First-principles data

Cu1 Pd1 Pt1 Sc1 (I-4m2) by r2SCAN meta-GGA -> absorption of a small sphere in water (400 to 700 nm) 13 μm²/μm³, absorption of a small sphere in water (700 to 1350 nm) 4.0 μm²/μm³
As1 Pd1 Te4 (P2/m) by r2SCAN+rVV10 -> absorption of a small sphere in water (400 to 700 nm) 12 μm²/μm³, absorption of a small sphere in water (700 to 1350 nm) 4.0 μm²/μm³